Computed values

Q: What does r2SCAN+rVV10 give for monoclinic C₆H₁₆I₄N₂Pb [No. 14]?
A: The first-neighbor distance r(N–H) is 1.03 Å, the first-neighbor distance r(H–C) is 1.08 Å, the first-neighbor distance r(H–I) is 2.50 Å and the first-neighbor distance r(Pb–I) is 3.19 Å.

Task: estimate the r2SCAN shifted to the HSE06 gap result for trigonal Zn₂MgP₂ [No. 164].
Answer: RI (long-wavelength limit) 3.18, ε_inf 10.1, refractive index at 589 nm 3.56, long-wavelength birefringence 0.031, refractive-index anisotropy at 589 nm 0.042 and E_onset (direct absorption, α = 1/μm) 2.75 eV

Task: estimate the r²SCAN result for trigonal SnCd₂Rb₃F₉ [No. 164].
Answer: first-neighbor distance r(Cd–F) 2.21 Å, first-neighbor distance r(Sn–F) 2.33 Å and first-neighbor distance r(Rb–F) 3.13 Å

Task: estimate the r²SCAN result for tetragonal SnIn₅Mg [No. 123].
Answer: number of electrons in occupied 5p states per Sn atom 2.4 and occupied Sn 5p band centre relative to EF -3.02 eV

Task: estimate the r²SCAN result for Pd7As2Te [I4/mmm].
Answer: average Bader volume of Pd 16.9 Å³, average Bader volume of As 14.6 Å³ and average Bader volume of Te 20.4 Å³

Q: What does r2SCAN+U give for rhombohedral Fe₃B₇O₁₃F [No. 161]?
A: The ratio of bulk to shear moduli (K/G) is 1.85, the longitudinal sound velocity vL is 8.58 km s⁻¹, the shear wave velocity is 4.81 km s⁻¹, the average sound velocity is 5.35 km s⁻¹, the characteristic Debye temperature Θ is 757 K and the minimum lattice thermal conductivity is 2.3 W m⁻¹ K⁻¹.

Task: estimate the r²SCAN result for orthorhombic Al₈V₅ [No. 42].
Answer: magnetic moment per atom 0.00 μB/atom

Task: estimate the r²SCAN result for orthorhombic Al₂SiO₅ [No. 58].
Answer: conduction-band effective mass along a 0.46 m0, electron effective mass along c 0.47 m0 and electron m* (∥ b) 0.49 m0

Q: What does r²SCAN give for tetragonal Sn₂Ba₅As [No. 140]?
A: The average Bader volume of Ba is 34.2 Å³, the average Bader volume of Sn is 49.6 Å³ and the average Bader volume of As is 54.0 Å³.

Task: estimate the r²SCAN result for Sr4Pd3Ga [Pmm2].
Answer: principal component of the electric field gradient at the gallium site 5.81 ×10²¹ V/m², ηQ(Ga) 0.20, magnitude of e²qQ/h at the Ga site 24.0 MHz and highest-frequency Ga NQR line 12.1 MHz

Q: What does r2SCAN+U give for Dy2V2O7 [Fd-3m]?
A: The number of electrons in occupied 5d states per Dy atom is 1.2, the occupied Dy 5d band centre relative to the VBM is -4.22 eV, the number of electrons in occupied 3d states per V atom is 2.9, the occupied V 3d band centre relative to the VBM is -3.43 eV, the number of electrons in occupied 2p states per O atom is 4.9 and the occupied O 2p band centre relative to the VBM is -3.54 eV.

Task: estimate the r²SCAN result for monoclinic Pd₂Eu₃P₄ [No. 12].
Answer: mean atomic volume 20.2 Å³/atom

Q: What does r²SCAN give for Au4GaBi [C2/m]?
A: The unscreened free-electron (Drude) plasma energy is 4.04 eV, the unscreened plasma energy (minimum over polarisation directions) is 3.45 eV, the lowest bulk plasmon energy is 10.32 eV, the quasi-static Q_LSPR (−ε1/ε2) at 633 nm is 0.57, the solar absorptance of an opaque sample is 31 % and the light transmittance τv of a 10 nm layer is 19 %.

Q: What does r²SCAN give for trigonal Rh₂Co [No. 164]?
A: The average Bader volume of Co is 11.3 Å³ and the average Bader volume of Rh is 13.8 Å³.

Q: What does r²SCAN give for orthorhombic Pd₂BaSi [No. 62]?
A: The L* (CIELAB colour) is 74, the color coordinate a* is 4, the yellowness (b*) is 8 and the chroma C* is 9.

Q: What does r²SCAN give for Gd2PtAl6Si4 [R-3m]?
A: The average Bader volume of Gd is 18.5 Å³, the average Bader volume of Pt is 39.1 Å³, the average Bader volume of Al is 7.7 Å³ and the average Bader volume of Si is 33.2 Å³.

Task: estimate the r²SCAN result for cubic InIrNiMg [No. 216].
Answer: size of the spin moment per nickel atom with spin-orbit interaction included 0.47 Bohr magnetons

Task: estimate the r2SCAN+rVV10 result for monoclinic Bi₄PtIr [No. 10].
Answer: width of the photon-energy range with hyperbolic dispersion 0.00 eV and average interband contribution to Im(ε) in the 800–2500 nm range 29

Task: estimate the r2SCAN+rVV10 shifted to the HSE06 gap result for cubic Ca₄Li₃CsBr₁₂ [No. 204].
Answer: RI (long-wavelength limit) 1.77, ε_inf 3.14, refractive index at 589 nm 1.80, Abbe's number 34, E_onset (direct absorption, α = 1/μm) 5.91 eV and calculated E_onset − Eg 0.12 eV

Task: estimate the r²SCAN result for hexagonal AuMgGd [No. 189].
Answer: plasma frequency 2.12 eV, root-mean-square Fermi velocity 2.42 ×10⁵ m/s, ρ0 × λ 30.7 ×10⁻¹⁶ Ω m², lowest plasma frequency ωp 1.99 eV, largest principal value of ωp 2.35 eV and product of resistivity and electron mean free path along the most favourable axis 24.8 ×10⁻¹⁶ Ω m²

Task: estimate the r²SCAN result for La2Ni4AlP3 [P-4m2].
Answer: L* (CIELAB colour) 72, color coordinate a* -3, yellowness (b*) 2 and chroma C* 4

Task: estimate the r2SCAN+U result for monoclinic CrFeNiO₄ [No. 4].
Answer: formation energy relative to the convex hull 96 meV atom⁻¹ and volumetric mass density 5.20 g cm⁻³

Task: estimate the r²SCAN result for KUO3I [P21/m].
Answer: first-neighbor distance r(U–O) 1.82 Å, first-neighbor distance r(K–O) 2.69 Å and first-neighbor distance r(U–I) 3.28 Å

Q: What does r²SCAN give for B2 IrLu [No. 221]?
A: The bulk modulus K is 160 GPa.

Q: What does r²SCAN give for monoclinic ZnFe₃B₂ [No. 12]?
A: The plasma frequency is 2.47 eV, the root-mean-square Fermi velocity is 2.27 ×10⁵ m/s, the ρ0 × λ is 20.9 ×10⁻¹⁶ Ω m², the lowest plasma frequency ωp is 1.83 eV, the largest principal value of ωp is 2.86 eV and the product of resistivity and electron mean free path along the most favourable axis is 15.9 ×10⁻¹⁶ Ω m².

Task: estimate the r2SCAN+rVV10 result for tetragonal SnSr₂Sb₄ [No. 115].
Answer: average Bader volume of Sr 20.3 Å³, average Bader volume of Sn 29.4 Å³ and average Bader volume of Sb 39.2 Å³

Task: estimate the r²SCAN result for monoclinic WBaO₄ [No. 11].
Answer: ΔE(VB1–VB2) 0.50 eV

Task: estimate the r2SCAN+rVV10 result for rhombohedral Ta₂Ba₃S₈ [No. 166].
Answer: band gap pressure coefficient -26.3 meV/GPa, calculated slope of Eg versus the natural logarithm of volume 1.10 eV, calculated volume deformation potential of the minimum direct band gap 1.46 eV and bulk modulus under hydrostatic loading 41.9 GPa

Task: estimate the r²SCAN result for tetragonal MnAgOTe [No. 129].
Answer: real part of the dielectric constant at a wavelength of 633 nm 3.9 and imaginary part of the dielectric constant at a wavelength of 633 nm 0.89

Task: estimate the r²SCAN result for ZrPd5Si [P4/mmm].
Answer: interband imaginary permittivity ε″ at 3 eV 16 and interband imaginary permittivity ε″ at 5 eV 8.7

Q: What does r²SCAN give for orthorhombic ZrUS₃ [No. 62]?
A: The size of the spin moment per uranium atom with spin-orbit interaction included is 2.22 Bohr magnetons.

Task: estimate the r²SCAN result for tetragonal Al₄Au₃Ba [No. 123].
Answer: reflectance at a wavelength of 450 nm 46 %, reflectance at a wavelength of 550 nm 49 %, reflectance at a wavelength of 633 nm 67 % and reflectance at a wavelength of 650 nm 69 %